Computed values

compound  space group  case  functional  work function [eV]
Pt1 Ru6 Ta5(001) surface  #71  slab thickness = 19.0 Å  optPBE-vdW  4.81
Cr1 O4 Sn1(100) surface  #119  slab thickness = 5.7 Å  PBEsol  5.01
Co2 Cu1 Ti2(100) surface  #127  slab thickness = 10.0 Å  r²SCAN+rVV10  4.02
Ga2 Ni4 Sr1(101) surface  #140  slab thickness = 7.9 Å  r2SCAN  3.39
Ca1 Rh4 Sn2 Y1(11-20) surface  #187  slab thickness = 8.9 Å  HSE12  3.84
TaV5W4  P4/mmm  (110) surface, 8.7 Å film  PBEsol  4.85
Al5 Co1 Ru4(101) surface  #123  slab thickness = 11.6 Å  r2SCAN  3.92
Zr3Sn  Cmcm  (001) surface, 10.3 Å film  HSE06  4.08